Simulation summary

formula & symmetry & case & functional & remark & result \\
\hline
methylated amorphous SiO2 (a model of SiOCH), with 2.8 Si-CH3 and 1.4 OH per nm² & - & reaction O-H* + Ru(tmm)(CO)3 → O-Ru(CO)3(tmm·H)* (Ru(tmm)(CO)3 = tricarbonyl(trimethylenemethane)ruthenium) at a full inhibitor layer of butanoic acid (bound by nPrCOOH + OH* → C4H7O2* + H2O; 0.7 per nm²), 1.45 nm² cell & r²SCAN+rVV10 & one patch of a glass that a learned potential made; the slab may have a lower form & q$_{Bader}$ of the reacting O atom at the transition state -1.44 e; q$_{Bader}$ of the reacting H atom at the transition state 0.51 e; q$_{Bader}$ of the reacting Ru atom at the transition state 0.99 e; q$_{Bader}$ of the reacting C atom at the transition state -0.18 e \\
bare Ru(0001) & - & reaction Hf(NMe2)4 → Hf(NMe2)3* + NMe2* (Hf(NMe2)4 = tetrakis(dimethylamido)hafnium) at a full inhibitor layer of methanethiol (bound by MeSH → CH3S* + ½ H2; 6.3 per nm²), 1.57 nm² cell & optB88-vdW//r²SCAN+rVV10 & not checked against measurements; an unconfirmed saddle; the inhibitors move aside, over an unknown barrier & E$_{TS}$ − E(separated reactants) 1.65 eV; activation energy from the adsorbed state 2.50 eV; ΔE$_{TS}$, inhibited minus uninhibited surface, each at its best site 4.21 eV \\
bare Cu(111) slab & - & full inhibitor layer of (diethylamino)trimethylsilane (bound by SiMe3(NEt2) → SiC7H18N* + ½ H2), surface cell area 1.48 nm², 1.3 molecules nm⁻² & r²SCAN+rVV10 & the full layer is unfavourable at 200 °C and 100 Pa; this layer may not form & workfunction 2.98 eV \\
a single Mo adatom on Ag(110) & - & - & transition-state theory on RPBE with r²SCAN+rVV10's prefactor & the same calculation in r2SCAN+rVV10 missed its lab check on barriers; the adatom is metastable, as it's lower once it enters or rearranges the surface; the prefactor is assumed, and may be tenfold off & adatom hop rate per path along the easy diffusion direction at 25 °C 1.6e+10 s⁻¹; adatom hop rate per path along the easy diffusion direction at 100 °C 4.7e+10 s⁻¹; adatom hop rate per path along the easy diffusion direction at 250 °C 1.6e+11 s⁻¹ \\
amorphous In-Ga-Zn oxide (In:Ga:Zn = 3:1:2) & - & Zn atom (bonded to 4 O; 3.75 Å from the defect) at an O vacancy (charge 0; the missing O was bonded to 2 In, 1 Ga and 1 Zn; nearest metals Ga at 1.5 Å, In at 1.9 Å, Zn at 2.0 Å, In at 2.6 Å and Ga at 3.0 Å) & LAK on r²SCAN geometries & such values missed their lab check; a learned potential made the glass & C_Q (e²qQ/h) of ⁶⁷Zn -13.5 MHz \\
gaseous V(NEtMe)2⁺ & - & triplet, cation of: bis(ethylmethylamido)vanadium & PBE0-D3(BJ)//ωB97X-D3(BJ) & the singlet is spin-contaminated, so the true gap is probably about twice this & singlet–triplet electronic energy gap (E$_S$ − E$_T$) 0.46 eV \\
gas-phase oxidative addition RhCp(CO) + H2 → RhH2Cp(CO) & - & - & collision theory for hard spheres 5 Å across & not checked against measurements; no saddle was found, and the real rate may be far lower; may be far slower at low pressure & base-10 logarithm of an upper limit to the limiting high-pressure rate constant k$_∞$ in cm³ molecule⁻¹ s⁻¹ at 100 °C -8.8; base-10 logarithm of an upper limit to the limiting high-pressure rate constant k$_∞$ in cm³ molecule⁻¹ s⁻¹ at 200 °C -8.8; base-10 logarithm of an upper limit to the limiting high-pressure rate constant k$_∞$ in cm³ molecule⁻¹ s⁻¹ at 300 °C -8.7; base-10 logarithm of an upper limit to the limiting high-pressure rate constant k$_∞$ in cm³ molecule⁻¹ s⁻¹ at 400 °C -8.7 \\
ZnGaInO$_4$ & P2/m, #10 & chromium at the gallium position, cation-ordered cell, M = 1 μB at charge +2, M = 2 μB at charge +1 & HISS & this method missed its lab check & (+/2+) level relative to the valence band maximum 0.49 eV; (+/2+) level's depth below the conduction band minimum 3.55 eV \\
anatase (TiO$_2$) & - & interstitial nickel atom & G0W0@r²SCAN + r²SCAN relaxation energies & a lower state may be missing; less sure for a partly filled d or f shell; the host's gap is unsure; not converged with the cell's size; not checked against measurements & (2+/3+) level relative to the valence band maximum 1.89 eV \\
substitutional Cl on the O site in amorphous In-Ga-O (In:Ga = 1:5) & - & O site, d(Ga–O) = 1.85, 1.86 Å and d(In–O) = 2.18 Å in the defect-free cell & r2SCAN meta-GGA & a learned potential made the glass; not checked against measurements; one site in one model & reaction energy for filling the oxygen vacancy with ½Cl$_2$ (charge state 0 → +1, Fermi level at the CBM, negative if favorable) -1.80 eV; reaction energy for filling the oxygen vacancy with ½Cl$_2$ (charge state +2 → +1, Fermi level at the CBM, negative if favorable) -3.02 eV \\
amorphous InGaZnO_x (In/Ga/Zn molar ratio 4/2/3) & - & O atom (bonded to 1 In and 3 Zn; 3.00 Å from the defect) at interstitial H (charge +1; as a hydroxyl; nearest metals Zn at 2.2 Å, Zn at 2.6 Å, In at 2.6 Å, In at 2.7 Å and In at 2.8 Å) & r2SCAN meta-GGA & not checked against measurements; a learned potential made the glass; without the cell's charged background, about 0.2 eV higher per unit of positive charge; with the core hole its sign may differ & initial-state O 1s core-level binding energy shift relative to the O average in the defect-free film 0.24 eV; defect-induced initial-state shift in the O 1s binding energy of the same atom 0.31 eV \\
the gas-phase dissociative electron attachment e⁻ + dmp → CH2NMe2⁻ + C2H4 & - & parent molecule: 3-dimethylaminopropyl radical & CCSD(T)//ωB97X-D3(BJ) & not checked against measurements & 0 K thermochemical limit for the reaction 0.82 eV \\
Ti(NH$_3$)Br(ads) → Ti(NH$_3$)(ads) + Br(ads) on TiN(100) with mixed N/Ti termination & - & - & r²SCAN+rVV10//rev-vdW-DF2 & this method puts whole depositions too far uphill & reaction energy E$_{rxn}$, non-interacting separate adsorbates 1.28 eV \\
gas-phase DI channel e⁻ + ZrH$_2$F → 2e⁻ + ZrHF⁺ + H & - & - & PBE0-D3(BJ)//ωB97X-D3(BJ) & not checked against measurements & 0 K thermochemical limit for the reaction 10.09 eV \\
the gas-phase addition WO2Cl2 + H2 → W(OH)2Cl2 & - & - & transition-state theory with Eckart tunneling on r²SCAN-D4//ωB97X-D3(BJ) & not checked against measurements; needs a change of spin, so may be far slower; may be far slower at low pressure; a path in another spin may be far faster; strong spin-orbit coupling is left out & log10 of the singlet-channel high-pressure limiting rate coefficient in cm³ molecule⁻¹ s⁻¹ at 100 °C -43.3; log10 of the singlet-channel high-pressure limiting rate coefficient in cm³ molecule⁻¹ s⁻¹ at 200 °C -37.4; log10 of the singlet-channel high-pressure limiting rate coefficient in cm³ molecule⁻¹ s⁻¹ at 300 °C -33.3; log10 of the singlet-channel high-pressure limiting rate coefficient in cm³ molecule⁻¹ s⁻¹ at 400 °C -30.3 \\
gaseous Ni(CO)3(PH3)⁺ & - & doublet, cation of: tricarbonyl(phosphine)nickel & ωB97X-D3(BJ) & - & zero point energy (ZPE) 1.365 eV \\